{"formula": "Sc2GeSe", "sg": "P4/mmm", "xc": "DFT-HSE06", "theoretical bandgap energy [eV]": 0.0}
{"formula": "Pd3Cu2Sb", "sg": "P2/m", "xc": "PBEsol+DMFT", "theoretical bandgap energy [eV]": 0.0}
{"formula": "Sc6WSb2", "sg": "P-62m", "xc": "DFT-HSE06", "theoretical bandgap energy [eV]": 0.0}
{"formula": "Ir4Co5", "sg": "I4/mmm", "xc": "AM05", "theoretical bandgap energy [eV]": 0.0}
{"formula": "CsSr2BiO5", "sg": "Immm", "xc": "HSE12", "theoretical bandgap energy [eV]": 3.1}
{"formula": "PoBiBr", "sg": "P3m1", "case": "two-dimensional structure, 3-layer stack", "xc": "HISS+SOC", "remark": "doubtful: so small a gap may close between the k-points", "theoretical bandgap energy [eV]": 0.1}
{"formula": "Cs2BaZn2S4", "sg": "C2/m", "xc": "B1WC", "theoretical bandgap energy [eV]": 3.1}
{"formula": "TiVO4", "sg": "C222_1", "xc": "DFT-HSE06", "remark": "doubtful", "theoretical bandgap energy [eV]": 1.5}
{"formula": "Sb4TeSe3Br4", "sg": "P3m1", "xc": "HSE06+D3", "theoretical bandgap energy [eV]": 1.4}
{"formula": "Sc3RhAl3Sn2", "case": "slab model of the (10-10) surface, ~12 Å thick, indexed on the ordered crystal's axes", "xc": "DFT-HSE06", "theoretical bandgap energy [eV]": 0.0}
{"formula": "HfPt3S8", "sg": "C2/m", "xc": "HISS", "theoretical bandgap energy [eV]": 2.1}
{"formula": "Pt", "sg": "Fm-3m", "xc": "DFT-PBEsol", "theoretical bandgap energy [eV]": 0.0, "observed": "band gap = 0 eV (a metal, no gap)"}